Computed values

Compound  Case  Method  Remark  Result
C on O's site with added H near the interface of amorphous SiO2 on amorphous InGaZnO4  2.5 Å into the amorphous InGaZnO4 from interface 2  DFT (r2SCAN)  one site in one model; a metastable level in HSE06; the glass itself may hold the carrier; includes a wider rearrangement of the stack; an unsure charge correction; its depth differs with its charge; the same calculation in HSE06 missed its lab check  transition level above valence band of amorphous InGaZnO4 (+2/+1) 1.20 eV
N replacing O near the interface of an amorphous Al2O3 layer on amorphous InGaZnO4  layer: amorphous Al2O3, distance from interface 2: 1.4 Å, bonded atoms: 3 Al  DFT (r2SCAN)  one site in one model; the same calculation in HSE06 missed its lab check  transition level above valence band of amorphous InGaZnO4 (0/-1) 1.34 eV